Formula & Case & Method & Remark & Φ_(surface+adsorbate) [eV] \\
\hline
Co(0001) (clean surface) & intact adsorbed WCl5, coverage 1.19 × 10¹⁴ cm⁻² & r²SCAN on r²SCAN+rVV10 geometries & - & 5.42 \\
Cu(100) (clean surface) & intact adsorbed BCl3, coverage 0.99 × 10¹⁴ cm⁻² & r²SCAN on r²SCAN+rVV10 geometries & - & 4.70 \\
Pt(111), with a quarter layer of O in fcc hollows (2×2) & adsorbed product of the step Pt(MeCp)Me3 → C9H15Pt* + H* (Pt(MeCp)Me3 dissociates at a C-H bond of the ring's methyl), coverage 0.94 per nm² & r²SCAN on r²SCAN+rVV10 geometries & the program warned about the relaxation's electronic state; the product may have lower forms & 4.33 \\
bare TiN(100) & adsorbed product of the step TiCl4 → TiCl3* + Cl*, coverage 0.86 per nm² & r²SCAN on r²SCAN+rVV10 geometries & not fully relaxed in its magnetic state; the product may have lower forms & 4.10 \\
bare Al(111) & intact adsorbed AlMe2(OiPr), coverage 0.91 per nm² & r²SCAN on r²SCAN+rVV10 geometries & - & 3.73 \\
Ru(0001) slab with H adatoms in threefold fcc sites at full monolayer coverage & intact adsorbed SiMe3(NEt2), coverage 0.99 × 10¹⁴ cm⁻² & r²SCAN on r²SCAN+rVV10 geometries & at best metastable, as a reacted form is lower & 4.62 \\